Computed values

BSb, ultrathin sheet, parallel bilayer, Sb-on-B stacking
functional: LDA
remark: doubtful
ionization energy: 4.86 eV

MoTe2, ultrathin sheet, double layer, interlayer rotation 180°, Te at the Mo top site
functional: r2SCAN+rVV10
ionization energy: 4.88 eV

GaInSSe, ultrathin sheet, parallel bilayer, Se-on-In stacking
functional: PBE+rVV10L
remark: doubtful
ionization energy: 6.19 eV

Bi2Te3, ultrathin sheet, parallel bilayer, Te-on-Te stacking
functional: LDA
ionization energy: 5.28 eV

GeSe, ultrathin sheet
functional: r²SCAN
remark: doubtful
ionization energy: 6.31 eV

BiSbSe2Te, ultrathin sheet, 180°-twisted bilayer, Se-on-Se stacking
functional: r2SCAN+rVV10
ionization energy: 5.71 eV

SnS2, ultrathin sheet
functional: LDA
ionization energy: 6.94 eV

InGaSeTe, sheet, two layers, turned 180°, Te over a hollow
functional: LDA
remark: doubtful
ionization energy: 5.58 eV